AuZn6Ga12 in R-3
functional: r²SCAN
average Au Bader charge: -0.82 e
average Zn Bader charge: 0.05 e
average Ga Bader charge: 0.04 e

monoclinic Rb2NbI4Cl2 in C2/m
functional: r2SCAN+rVV10
abs(m_spin) on Nb (SOC): 0.61 μ_B

Ti4AgIn in Cmmm
functional: r²SCAN
bare conduction-electron plasma energy E_p: 3.28 eV
lowest plasmon energy: 12.96 eV
−Re(ε)/Im(ε) at a wavelength of 633 nm: 0.01
percentage of solar radiation absorbed by an opaque slab: 40 %
visible transmittance T_vis at a film thickness of 10 nm: 19 %
hyperbolic bandwidth: 0.00 eV

triclinic NaInGe2Cl8 in P-1
functional: r2SCAN+rVV10
indium 5s occupation number per atom: 0.8
mean energy of the filled indium 5s states measured from the valence band edge: -6.77 eV
indium 5p occupation number per atom: 1.4
germanium 4s occupation number per atom: 1.9
mean energy of the filled germanium 4s states measured from the valence band edge: -5.21 eV
germanium 4p occupation number per atom: 1.6